Computed values

compound & case & theory & remark & result \\
\hline
atomic H adsorbed on hydroxylated anatase TiO2(001), with 4.7 terminal OH per nm² & coverage 0.78 per nm² & r2SCAN+rVV10 & a self-trapped state could be lower; the gap nearly closes, so it's sensitive to the cell and method; the real surface's reconstruction is left out & surface deformation energy 1.53 eV; interaction energy between the deformed adsorbate and the deformed surface -3.97 eV; nonlocal dispersion contribution to the adsorption energy -0.04 eV; change in zero-point vibrational energy on adsorption 0.32 eV; highest harmonic vibrational frequency of the adsorbate 3286 1/cm \\
bond scission in MoF$_{6}$* giving MoF$_{5}$* + F* on Si-terminated tetragonal MoSi$_{2}$(112) after adsorption of an additional 16.9 Si atoms nm⁻² & lateral cell area: 1.24 nm² & harmonic transition-state theory on optB88-vdW//rev-vdW-DF2 & the same calculation in rev-vdW-DF2 missed its lab check on clean surfaces' barriers; the surface itself rearranges; the layer rearranges into a lower form than its reference; an adsorbed state may be short-lived; a ligand has nearly left the adsorbed molecule; the layer has a lower arrangement that the search missed; counts from the reactant's rearranged layer; only an estimate, as no saddle converged; further bonds break past the saddle & base-10 logarithm of the per-site reverse rate constant in s⁻¹ at 300 °C and unit coverages 7.0 \\
antipolar orthorhombic (Pbca) ZrO2 with Al on 12.5% of the cation sites, Ti on 6.25% of the cation sites and compensating vacancies on 3.12% of the O sites & stress-free, one quasi-random Zr26Al4Ti2O62 cell & LDA & not checked against measurements & pseudocubic lattice parameter, shortest axis 4.949 Å; intermediate edge length of the pseudocubic cell 4.995 Å; max(a$_{pc}$, b$_{pc}$, c$_{pc}$) 5.125 Å \\
gas-phase dissociative ionization e⁻ + AlMe2(SH) → AlMe2 + SH⁺ + 2 e⁻ & - & CCSD(T)//ωB97X-D3(BJ) & not checked against measurements & 0 K thermochemical limit for the reaction 14.56 eV \\